Simulation summary

When a vertical MoSSe/Mo0.25W0.75Te2 heterostructure of monolayers is calculated with HSE06 with r2SCAN's spin-orbit shift, the calculated band gap of the bottom layer is 1.223 eV and the calculated band gap of the top layer is 1.938 eV.
We ran HSE06 with r2SCAN's spin-orbit shift on a vertical SnSe2/WTeSe heterostructure of monolayers and found that its calculated band gap of the bottom layer is 1.493 eV and its calculated band gap of the top layer is 1.452 eV.
When a vertical GaTe/HfSSe heterostructure of monolayers is calculated with HSE06 with r2SCAN's spin-orbit shift, the calculated band gap of the bottom layer is 1.411 eV and the calculated band gap of the top layer is 2.105 eV.
When a vertical PtSSe/SnSb2Te4 heterostructure of monolayers is calculated with HSE06 with r2SCAN's spin-orbit shift, the calculated band gap of the bottom layer is 0.585 eV and the calculated band gap of the top layer is 2.111 eV.
We ran HSE06 with r2SCAN's spin-orbit shift on PdS2 on PtS2 and found that its calculated band gap of the bottom layer is 2.621 eV and its calculated band gap of the top layer is 2.214 eV.
We ran HSE06 with r2SCAN's spin-orbit shift on a vertical PtS2/MoSeTe heterostructure of monolayers and found that its calculated band gap of the bottom layer is 1.592 eV and its calculated band gap of the top layer is 2.621 eV.
When a vertical PtS2/ZrNBr heterostructure of monolayers is calculated with HSE06 with r2SCAN's spin-orbit shift, the calculated band gap of the bottom layer is 2.579 eV and the calculated band gap of the top layer is 2.621 eV.
We ran HSE06 with r2SCAN's spin-orbit shift on a vertical PtSeTe/Mo0.25W0.75Se2 heterostructure of monolayers and found that its calculated band gap of the bottom layer is 1.741 eV and its calculated band gap of the top layer is 1.131 eV.
When ZrSe2 on Mo0.75W0.25S2 is calculated with HSE06 with r2SCAN's spin-orbit shift, the calculated band gap of the bottom layer is 2.064 eV and the calculated band gap of the top layer is 1.075 eV.
When a vertical ZrSeS/WSTe heterostructure of monolayers is calculated with HSE06 with r2SCAN's spin-orbit shift (remark: unreliable, as it has next to no gap), the calculated band gap of the bottom layer is 1.649 eV and the calculated band gap of the top layer is 1.376 eV.
We ran HSE06 with r2SCAN's spin-orbit shift on a vertical ZrS3/phosphorene heterostructure of monolayers and found that its calculated band gap of the bottom layer is 1.554 eV and its calculated band gap of the top layer is 2.013 eV.
When a vertical antimonene/SnS heterostructure of monolayers is calculated with HSE06 with r2SCAN's spin-orbit shift, the calculated band gap of the bottom layer is 2.126 eV and the calculated band gap of the top layer is 1.466 eV.
We ran HSE06 with r2SCAN's spin-orbit shift on a vertical SnS/Sb2Te3 heterostructure of monolayers and found that its calculated band gap of the bottom layer is 0.718 eV and its calculated band gap of the top layer is 2.126 eV.
When a vertical WTe2/Mo0.25W0.75Te2 heterostructure of monolayers is calculated with HSE06 with r2SCAN's spin-orbit shift, the calculated band gap of the bottom layer is 1.223 eV and the calculated band gap of the top layer is 1.139 eV.
When a vertical PtTeSe/MoSeS heterostructure of monolayers is calculated with HSE06 with r2SCAN's spin-orbit shift, the calculated band gap of the bottom layer is 1.938 eV and the calculated band gap of the top layer is 1.131 eV.
We ran HSE06 with r2SCAN's spin-orbit shift on PtSeTe on SnS2 (remark: unreliable, as it has next to no gap) and found that its calculated band gap of the bottom layer is 2.457 eV and its calculated band gap of the top layer is 1.131 eV.